Simulation summary

Cl at the coincidence interface of Cu(111) with Mo(110), one solute atom per 1.11 nm², matched at 10:8 surface cells, rotated by 5.3°, Mo strained by 0.3% and -1.7% by GGA-PBEsol (remark: not checked against measurements; an idealized interface, with no sites tried inside the Mo) -> segregation energy from a substitutional site in bulk Cu (negative if bound) (most stable site) -0.52 eV
amorphous indium-zinc oxide (1:5 In:Zn), In atom (bonded to 5 O; 2.67 Å from the defect) at interstitial H (charge +1; as a hydroxyl; nearest metals Zn at 2.4 Å, Zn at 2.4 Å, Zn at 2.5 Å, Zn at 2.6 Å and Zn at 2.7 Å) by HSE06 on r2SCAN geometries (remark: such values missed their lab check, which had only other elements; a learned potential made the glass; includes a lasting rearrangement of the glass) -> quadrupole coupling C_Q of ¹¹⁵In 199 MHz
baddeleyite (zirconium oxide), complex of a N dopant on an O site and a Sr dopant on a Zr site, charge +2, spin 1/2, on the O site with 3 Zr at a mean 2.09 Å, about C1 symmetry, nucleus: Sr with 7 O at 2.28 to 3.05 Å, part of the defect, 3.39 Å from the atom with the most spin by PBEsol on HSE06 geometries (remark: the isotropic part lacks core polarization) -> isotropic ⁸⁷Sr hyperfine coupling a -0.66 MHz, axial ⁸⁷Sr hyperfine coupling b (A∥ = a + 2b) -0.18 MHz
non-crystalline In–Ga–Zn oxide with [In]:[Ga]:[Zn] = 10:1:1, O atom (bonded to 3 In and 1 Zn; 3.52 Å from the defect) at interstitial H (charge -1; as a hydroxyl; nearest metals In at 2.4 Å, In at 2.5 Å, In at 2.7 Å, In at 2.9 Å and Ga at 3.2 Å) by r²SCAN (remark: such values missed their lab check; a learned potential made the glass; it may ionize in a larger cell; metals trap two of the electrons, and in HSE06 such forms are almost never as stable as charge +1; includes a lasting rearrangement of the glass) -> quadrupole coupling C_Q of ¹⁷O -3.47 MHz, field-gradient asymmetry η 0.53
monoclinic hafnium dioxide, complex of a Sr dopant on a Hf site and a W dopant on a Hf site, charge -2, spin 1, about C1 symmetry, nucleus: Hf with 7 O at 2.04 to 2.24 Å, 3.53 Å from the atom with the most spin by PBEsol on HSE06 geometries (remark: hardly checked against measurements for such a metal; the isotropic part lacks core polarization) -> isotropic ¹⁷⁷Hf hyperfine coupling a 4.27 MHz, axial ¹⁷⁷Hf hyperfine coupling b (A∥ = a + 2b) 0.19 MHz
amorphous gallium-zinc oxide (1:1 Ga:Zn), O atom (bonded to 2 Ga and 2 Zn; 3.82 Å from the defect) at interstitial H (charge -1; as a hydroxyl; nearest metals Zn at 2.2 Å, Zn at 2.5 Å, Ga at 2.7 Å, Ga at 2.8 Å and Ga at 3.0 Å) by LAK on r2SCAN geometries (remark: such values missed their lab check; a learned potential made the glass; metals trap two of the electrons) -> quadrupole coupling C_Q of ¹⁷O 3.28 MHz
non-crystalline In–Ga–Zn oxide with [In]:[Ga]:[Zn] = 2:3:1, In atom (bonded to 5 O; 4.00 Å from the defect) at interstitial H (charge -1; as H on metal; nearest metals Ga at 1.9 Å, Ga at 2.0 Å, In at 2.0 Å, Zn at 2.6 Å and In at 3.3 Å) by r²SCAN (remark: such values missed their lab check, which had only other elements; a learned potential made the glass; usually not the lowest form at this charge) -> quadrupole coupling C_Q of ¹¹⁵In 108 MHz, field-gradient asymmetry η 0.49
tetragonal Al3Ru2 (space group I4/mmm, #139), vacancy-assisted La migration, on Ru's site, paired with a vacancy of Ru, rich limits set by the pure elements or spontaneous vacancies, ignoring other compounds by PBEsol on r2SCAN geometries (remark: the same calculation in r2SCAN missed its lab check; diffusion in real samples may be far faster) -> activation energy of diffusion with equilibrium vacancies (Ru-rich) 4.80 eV, activation energy of diffusion with equilibrium vacancies (Al-rich) 3.12 eV